Simulation summary

The initial uptake of RuO4 with no inhibitor on Ru(0001), with a quarter layer of O in hcp hollows (2×2) versus amorphous SiO2 with 4.1 OH per nm² (precursor at 10 Pa) was studied in transition-state theory on r2SCAN+rVV10 (no better than guessing on published processes) (remark: this method missed its lab check on sticking probabilities; first steps on ideal surfaces, not a film's selectivity; one patch of a glass that a learned potential made; the limits are for a further step that takes 1 s or no time; the slab has a lower form; this approach missed its lab check on selectivity; uptake on O-covered Ru may be too high), where its lower limit of log10 of the uptake rate on O-covered Ru over that on SiO2 (150 °C) equals 11.3, its lower limit of log10 of the uptake rate on O-covered Ru over that on SiO2 (250 °C) equals 10.0, its lower limit of log10 of the uptake rate on O-covered Ru over that on SiO2 (350 °C) equals 9.1, its upper limit of log10 of the uptake rate on O-covered Ru over that on SiO2 (150 °C) equals 23.4, its upper limit of log10 of the uptake rate on O-covered Ru over that on SiO2 (250 °C) equals 22.0 and its upper limit of log10 of the uptake rate on O-covered Ru over that on SiO2 (350 °C) equals 21.1.